Simulation summary

With HSE06 on r2SCAN geometries, we obtain for a Zn atom (bonded to 4 O and 1 H; to 4 O without the defect; 2.16 Å from the defect) at interstitial H (charge -1; as H on metal; nearest metals Zn at 1.6 Å, Zn at 1.8 Å, Zn at 2.2 Å, Zn at 3.3 Å and Zn at 3.3 Å) in amorphous In-Zn-O with In:Zn = 1:5 (remark: such values missed their lab check; a learned potential made the glass; usually not the lowest form at this charge; includes a lasting rearrangement of the glass) a nuclear quadrupole coupling constant C_Q of ⁶⁷Zn of 23.7 MHz.
Calculations on Re substituting for Zr in tetragonal ZrSiO₄ (space group #141) with DFT-HSE06 (remark: a charge may not be stable; the carriers may be the host's own) yield a q_min (lowest stable charge state) of -3 e.
Calculations on an adlayer of CH3 on Al-terminated NiAl(100) (1.0 nm² cell) with rev-vdW-DF2 (remark: a forced packing, past saturation) yield a WF at 12.1 per nm² of 5.02 eV and an average Bader charge per adsorbate at a coverage of 12.1 nm⁻² of -0.67 e.
Calculations on H_i in a-In-Mg-O (In:Mg = 5:1) (145-atom model no. 5, EF = E_CBM, chemical potential from ½H₂) with HISS (remark: a learned potential made the glass; the activation energy is too high, to judge by measurements on In-Ga-Zn oxides) yield an E_form,min + E_mig (long-range), charge +1 of -0.15 eV.
Calculations on C substituting for O next to Ga substituting for Si in alpha-quartz SiO₂ (minimum-energy configuration at every charge state) with DFT-r2SCAN (remark: the pair may not be bound; the supercell may bias an open shell's anisotropy; depends on the cell's size; not checked against measurements) yield a change in formation energy per unit tensile biaxial strain in the (001) plane for charge state -2 with the Fermi level at the valence band maximum of -55 meV/%, a rate of change of the formation energy with uniaxial-stress tensile strain along [100], q = -2, Fermi energy at the valence band edge, lowest value over orientations of -93 meV/% and a maximum strain derivative of the defect formation energy over orientations, uniaxial tension along [100], charge state -2, Fermi level at the VBM of 45 meV/%.
With HISS, we obtain for an O vacancy with 2 N in place of 2 O beside it near the interface of amorphous Al2O3 on β-Ga2O3(-201) (site 1.1 Å deep in the β-Ga₂O₃ layer from interface 1) (remark: one site in one model; the defect moves or rebonds away from this site; includes a wider rearrangement of the stack; a broken-symmetry spin state; the same calculation in HSE06 missed its lab check) an ε(+2/+1) above the β-Ga₂O₃ valence band maximum of 2.75 eV.
With r2SCAN+rVV10//rev-vdW-DF2, we obtain for the reaction Co(EtCp)* → Co(cyclo[C(CHCH3)CHCHCHCH])* + H* on Co/Si-terminated CoSi2(110) (remark: the same calculation in rev-vdW-DF2 missed its lab check) an activation energy from the adsorbed reactant of 0.74 eV.
Calculations on the gas-phase addition Mo((CH3)3CN)2(N(CH3)2)2 + CH3OH → Mo((CH3)3CNH)((CH3)3CN)(N(CH3)2)2(CH3O) with ωB97X-D3(BJ) yield a Mo partial charge in the first reactant (Hirshfeld scheme) of 0.76 e, a length of the reacting H–O bond in the second reactant of 0.96 Å and a Mayer bond order (MBO) of the reactive H–O bond in the second reactant of 0.98.